Simulation summary

GaP (F-43m), recoiling P atom, bonded to 4 Ga, 144-atom cell at 0 K, kicked along [0.32 -0.48 1], 26° from pointing at a bonded neighbour, on a line that passes 1.0 Å from the Ga atom 2.1 Å ahead by r2SCAN molecular dynamics (remark: may be off, as a trajectory didn't conserve energy well) -> peak kinetic energy of any non-PKA atom (39.1 eV recoil) 10.5 eV